Computed values

| Crystal | Symmetry | Case | Method | E_f [eV/atom] | experimental value |
|---|---|---|---|---|---|
| monoclinic ordered Hf0.5Zr0.5O2 | P21, #4 | - | r²SCAN | -3.75 | - |
| triclinic SrNi2Co2O8 | P-1, #2 | spin-unpolarized | r2SCAN+U | -1.37 | - |
| monoclinic Zr2Ti2WC5 | C2/m, #12 | - | r²SCAN | -0.76 | - |
| AlB2-type TiB2 | - | - | r²SCAN | -1.11 | formation enthalpy -323.84 kJ/mol (AlB2 type, 298 K) |
| orthorhombic ZnReO3F3 | Pmn21, #31 | - | r2SCAN+rVV10 | -2.14 | - |
| cubic Na2Pt3P | P4332, #212 | - | r²SCAN | -0.63 | - |
| rhombohedral Zn3BeS4 | R3m, #160 | - | HSE06 | -0.98 | - |
| monoclinic Cs2CuAlCl5F | P21/m, #11 | - | HSE06 | -1.96 | - |
| monoclinic Ta2Mo2O11 | C2/m, #12 | - | r2SCAN+rVV10 | -2.54 | - |
| Ni9Cu3O | P-31m | - | r²SCAN | -0.07 | - |
| monoclinic KLaSiO4 | P21/c, #14 | - | r²SCAN | -3.20 | - |
| tetragonal CsCuCl2 | I4/mcm, #140 | - | r²SCAN | -1.45 | - |
| monoclinic HgZnGa3As3Se2 | C2, #5 | - | r2SCAN+rVV10 | -0.46 | - |
| orthorhombic Cd3(SH)S2Cl | Pmn21, #31 | - | r2SCAN+rVV10 | -0.72 | - |
| orthorhombic Ca4Ti3O10 | Pmc21, #26 | - | HSE06 | -3.24 | Ca4Ti3O10 (Pbca): formation enthalpy -5664.7 kJ/mol (298 K) |
| CsTa4Ni20Cu4Te4 | P4/mmm | - | r2SCAN+rVV10 | -0.27 | - |
| rhombohedral Hf2Ta2GaC3 | R-3m, #166 | - | r²SCAN | -0.78 | - |
| K2Ti2O3Se2 | C2/m | - | HSE06 | -2.23 | - |
| monoclinic Ca2Ge3O8 | C2/m, #12 | - | r²SCAN | -2.36 | - |
| rhombohedral ordered Hf0.5Zr0.5C | R-3m, #166 | - | r²SCAN | -1.05 | - |
| triclinic GdAg8Ga7O8S8 | P1, #1 | - | r²SCAN | -1.16 | - |
| orthorhombic NiSe | Cmcm, #63 | - | r²SCAN | -0.25 | NiSe (phase not stated): formation enthalpy -14.1 kcal/mol (298 K) |
| tetragonal Sr3PbSe4 | P4/nmm, #129 | - | r2SCAN+rVV10 | -1.96 | - |
| tetragonal LiBiS2 | I41/amd, #141 | - | r2SCAN+rVV10 | -0.85 | - |